First-principles data

orthorhombic Ni<sub>2</sub>Nb in Immm
functional: r2SCAN meta-GGA
theoretical density: 9.063 g/cm3
mean NN distance: 2.571 Å
unit cell dimension a: 2.804 Å
unit-cell parameter b: 3.488 Å
c: 7.878 Å
⟨d<sub>NN</sub>⟩ (Ni site, 12-fold coordination): 2.632 Å

tetragonal TlAlK<sub>2</sub>Te<sub>4</sub> in I-42m
functional: GGA-PBEsol
orientationally averaged effective hole mass (harmonic average): 0.624 m_0
polycrystalline shear modulus in the Voigt-Reuss-Hill approximation: 10.96 GPa
Young's modulus E in the Hill approximation: 27.70 GPa
max. Γ phonon freq. (computed cell): 286.4 cm⁻¹
ΔH<sub>mix</sub> relative to KTlTe<sub>2</sub> (I4/mcm) and KAlTe<sub>2</sub> (I4/mcm): 6.791 meV per atom
isotropic Poisson ratio (VRH): 0.263

orthorhombic Ga<sub>2</sub>AlInSb<sub>4</sub> in Amm2
functional: DFT-LDA
frequency of the lowest Γ-point optical mode (negative values denote imaginary frequencies): 31.31 cm⁻¹

orthorhombic ordered Mg<sub>0.75</sub>Zn<sub>0.25</sub>O in Pmm2
functional: PET-OMat-S (machine-learned potential)
lattice thermal conductivity at 300 K, averaged over x, y and z: 21.43 W/mK
Tr(κ<sub>L</sub>)/3 at 300 K with zero isotopic mass variance: 22.10 W/mK

VAu5 in P4/mmm
functional: r2SCAN meta-GGA
remark: not the ground state; doubtful
V/N: 17 Å³/atom

orthorhombic AgNa<sub>2</sub>Cl<sub>3</sub> in Immm, -1% biaxial strain in the (001) plane
functional: r2SCAN meta-GGA
calculated bandgap energy: 3.0 eV

monoclinic SbSeCl in P2<sub>1</sub>/m
functional: DD-r²SCANH
calculated direct gap E<sub>g</sub>,dir: 1.852 eV

hexagonal Zr<sub>5</sub>Sc in P-62m
functional: r2SCAN meta-GGA
formation energy per atom: 0.0 eV atom⁻¹